Simulation summary

At the RPBE level, a sheet of LaLuTe6 (remark: doubtful) shows a density of states within about 0.4 eV of the Fermi level of 0.264 states/eV per atom. At the DFT (PBE) level, a (112̄0)-oriented zinc germanium dinitride surface [R3m] (6.4 Å film) shows an electron affinity of 4.94 eV. At the DFT (PBE) level, a (110)-oriented ZrGeTe₄ surface [Cmc2₁] (11.5 Å film) shows a surface energy of 0.51 J/m². According to DFT (PBEsol), a (100)-oriented NbW surface [Cmmm] (6.4 Å film) has a work function of 3.96 eV. According to DFT (PBEsol), a (112̄0)-oriented SrInAl₂Sb surface [P3m1] (4.5 Å film) has a surface energy of 0.55 J/m². According to DFT (PBE), an In-on-Sn substitution (In_Sn) in cadmium tin diphosphide [R3m] (1 in 7) has a density of states within about 0.4 eV of the Fermi level of 0.167 states/eV per atom. According to DFT (PBEsol), a neutral C interstitial in Si4C3Ge [Amm2] (48-atom cell) has a density of states within about 0.4 eV of the Fermi level of 0.065 states/eV per atom. At the rev-vdW-DF2 level, a two-dimensional structure of 2H-WSSe (4 layers) (remark: doubtful) shows a work function of 3.45 eV. According to DFT (PBE), a neutral W-on-Se antisite defect (W_Se) in a sheet of tungsten(IV) selenide (36-atom cell) has a calculated widest gap near the Fermi level of 0.774 eV and a calculated gap between filled and empty levels of 0.000 eV. At the DFT (PBEsol) level, Ga₆P₂As₃Sb [P3m1] shows a lattice constant a of 3.989 Å and a lattice constant c of 19.79 Å. At the DFT (PBEsol) level, SrCaPb2O6 [I-42m] shows a volume of 14.4 Å³ per atom. According to HSEsol, a Br-on-Se substitution (Br_Se) in ordered CaSe₀.₅Te₀.₅ [R3m] (25% Br) has a calculated gap between filled and empty levels of 0.000 eV. At the DFT (PBEsol) level, a neutral P interstitial in In2GaAl2P5 [I-4m2] (30-atom cell, from the pure elements) shows a formation energy of 2.84 eV. According to SevenNet-l3i5 (machine-learned potential), a (010)-oriented ordered In₀.₂₅Al₀.₂₅Ga₀.₅P surface [Cm] (9.9 Å film) has a surface energy of 0.63 J/m². At the optB88-vdW level, a (110)-oriented body-centered cubic gold surface (4.6 Å film) shows a density of states within about 0.2 eV of the Fermi level of 0.323 states/eV per atom. According to DFT (PBE), a neutral Al monovacancy (V_Al) in In₂YAlN₄ [P3m1] (under +1.5% of biaxial strain in the (0001) plane (on the ordered crystal's own axes), 32-atom cell) has a mean outward shift of the defect site's first shell of neighbours of 0.188 Å and a largest shift of a host atom of 0.427 Å. According to SevenNet-0+D3(BJ) (machine-learned potential), Cs2InAlBr4Cl2 [I4/mmm] has a volume of 33.9 Å³ per atom. According to RPBE, a two-dimensional structure of MoSeTe [P3̄m1] (2 layers) has a calculated smallest direct gap of 1.327 eV. According to DFT (PBEsol), a neutral C monovacancy (V_C) (site 3 of 3) in ordered Ta₀.₈Nb₀.₂C [R3̄m] (40-atom cell) has a density of states within about 0.4 eV of the Fermi level of 0.340 states/eV per atom. According to DFT (PBEsol), VNiSi [F4̄3m] has a lattice constant a of 5.421 Å, a density of 5.742 g/cm³, a mean distance to the nearest neighbour of 2.347 Å and a shortest distance between two atoms of 2.347 Å. According to DFT (r2SCAN), the (11-20) surface of InGa2Al2Sb5 [R3m] (8.9 Å film) has an electron affinity of 3.92 eV. At the PBE+D3(BJ) level, a neutral Se monovacancy (V_Se) (site 3 of 6) in a sheet of Bi₃SbSe₆ (20-atom cell) shows a calculated widest gap near the Fermi level of 0.231 eV and a calculated gap between filled and empty levels of 0.231 eV. At the DFT (PBEsol) level, neutral F in an interstitial position (Fᵢ) in ordered Sn₀.₂₅Si₀.₂₅Ge₀.₅ [R3m] (32-atom cell) shows a largest shift of a host atom of 0.040 Å. According to PET-MAD-S 1.6 (machine-learned potential), the (110) surface of zinc-blende GaSb [F-43m] (10.8 Å film) has a surface energy of 0.57 J/m².